Simulation summary

crystal	space group	case	method	remark	result
gallium antimonide	F-43m, no. 216	interstitial Na at the antiphase boundary on (110), in the q = +1 charge state	r2SCAN (VASP)	not checked against measurements	defect–fault interaction energy at the energetically preferred fault site, negative if attractive 0.053 eV; minimum segregation energy among sites near the fault, negative if attractive -0.048 eV
H-covered Ru(0001) (θ = 1 ML, fcc sites)	-	surface Ru atom (bonded to 3 H and 9 Ru, and to C of the adsorbate; level with the adsorbate-free surface's top heavy atom) beside reacted C2H2 (turned into C2H3 (with H from the slab, on Ru)), adsorbed at an areal density of 0.99/nm²	r2SCAN+rVV10	other products may be lower	shortest Ru–H bond 1.91 Å; longest Ru–H bond length 1.97 Å; Ru-Ru bond length (min) 2.59 Å; length of the longest ruthenium–ruthenium bond 2.72 Å; Ru–C bond length to the adsorbate 2.30 Å
pristine tungsten (110) substrate	-	N atom (in C2H6N; bonded to 2 C, and to 2 W of the surface) of the adsorbed product of the step SiMe3* → SiMe2* + Me* (earlier: SiMe3(NMe2) dissociates at its bond to NMe2), adsorbed at an areal density of 0.88/nm²	r2SCAN on r2SCAN+rVV10 geometries	the product may have lower forms	Q_Bader of N (ground state) -1.23 e; net Bader charge of the core-ionized nitrogen atom, core-hole charge included -1.21 e; core-hole-induced increase in the adsorbate's Bader electron count (overestimates CT) 0.58
non-crystalline In–Ga–Zn oxide with [In]:[Ga]:[Zn] = 10:1:1	-	O atom (neighbours In at 2.08 Å (which has 4 O), Zn at 2.09 Å (5 O), In at 2.11 Å (5 O), In at 2.52 Å (6 O)), quenched sample no. 3, free of defects	HSE06 ΔSCF on r2SCAN geometries	not checked against measurements; a learned potential made the glass	O 1s BE shift vs. mean O BE of the defect-free film 0.03 eV
substitutional N at the Zr site 4.3 Å below the Si-terminated ZrSi2(021) surface	-	axes c < a < b, N relaxes off the site	RPBE on rescaled rev-vdW-DF2 geometries	the same calculation in rev-vdW-DF2 missed its lab check on pure metals	ΔE for host + NH3(g) → host with N in place of one Zr + 3/2 H2(g) + Zr(s) 4.34 eV; ΔE_seg (this site minus the equivalent site at 4.6 Å depth) -0.44 eV
reaction Mo(CF3)Cl5(g) → Mo(CF3)Cl4(g) + Cl(g)	-	-	ωB97M-V//ωB97X-D3(BJ)	not checked against measurements	bond dissociation energy at 0 K 1.25 eV
the gas-phase dissociative electron attachment e⁻ + AsH2(OMe) → AsH2⁻ + OCH3	-	-	CCSD(T)//ωB97X-D3(BJ)	not checked against measurements	thermodynamic energy threshold E_thr at 0 K 1.65 eV
Os	P63/mmc	free-standing 0.64 nm diameter [0001] nanowire, 10 atoms per repeat, 300 K, current along the wire	PBEsol on rescaled r2SCAN geometries	not checked against measurements; functionals differ widely on its moments	ballistic conductance 5.81 G₀; ballistic conductance per unit cross-sectional area 1.39 ×10¹⁵ S/m²; ratio of ballistic conductance per cross-sectional area to that of the bulk 0.965; conductivity ratio σ/σ_bulk assuming equal, constant relaxation times 0.522; percentage of ballistic conductance from the spin channel that dominates transport 50 %
gas-phase dissociative electron attachment e⁻ + AlH(OEt) → AlH⁻ + OEt	-	-	B2GP-PLYP-D3(BJ)//ωB97X-D3(BJ)	not checked against measurements; a structure keeps a stray imaginary mode	thermodynamic energy threshold E_thr at 0 K 3.38 eV
F_O in amorphous In-Ga-Zn-O (In:Ga:Zn = 2:1:3)	-	original O-site coordination: 1 Ga + 3 Zn at 1.87, 1.97, 2.02 and 2.20 Å, respectively	DFT-HSE06	a learned potential made the glass; not checked against measurements; one site in one model; in a larger cell the conduction band may take its electrons; includes a lasting rearrangement of the glass	(+1/−1) charge transition level below the CBM -0.76 eV
silicon–hydrogen bond cleavage by the OH⁻ ion in water for silicon modeled as a SiH2(SiH3)-H cluster	-	with 3 extra explicit water molecules and 1 M etchant, via an associative route	DLPNO-CCSD(T)/CBS//B3LYP-D4 plus ωB97M-V/SMD solvation	this method missed its lab check	Δ‡G at 25 °C (greatest increase from the reactants or any preceding local minimum) 73.8 kJ/mol; base-10 logarithm of the per-bond Eyring rate in s⁻¹ at 25 °C and an etchant concentration of 1 mol L⁻¹ -0.1
non-crystalline In–Ga–Zn oxide with [In]:[Ga]:[Zn] = 1:1:4	-	O atom (bonded to 1 Ga and 3 Zn; 3.78 Å from the defect) at interstitial H (charge -1; as a hydroxyl; nearest metals Zn at 2.5 Å, Zn at 2.5 Å, Zn at 2.5 Å, Zn at 2.6 Å and Zn at 3.1 Å)	DFT-r2SCAN	not checked against measurements; a learned potential made the glass; metals trap two of the electrons, and in HSE06 such forms are almost never as stable as charge +1; without the cell's charged background, about 0.2 eV higher per unit of positive charge; with the core hole its sign may differ	initial-state O 1s core-level binding energy shift relative to the O average in the defect-free film -0.38 eV; initial-state oxygen 1s core-electron binding energy minus that of the same atom without the defect 0.00 eV